DFT results

At the HSE06 level, a Si vacancy near the interface of HfO₂/SiO₂ on Si₀.₇₅Ge₀.₂₅(001) pseudomorphically strained to Si (interface 4 (SiO₂ at the lower (001) face of Si₀.₇₅Ge₀.₂₅), 4.5 Å into Si₀.₇₅Ge₀.₂₅, bonded to 1 Ge + 3 Si) (remark: one site in one model; one charge is only metastable; includes a wider rearrangement of the stack; not converged with the cell's size; this method missed its lab check) shows a defect level above the Si₀.₇₅Ge₀.₂₅ VBM for a change of charge from +1 to 0 with atoms frozen in the initial-state geometry of 0.18 eV, an E_rel (q: +1 → 0, after the vertical transition) of 0.23 eV and a ΔQ = (Σ m_i ΔR_i²)^½ between charge states +1 and 0 of 8.2 amu^½ Å.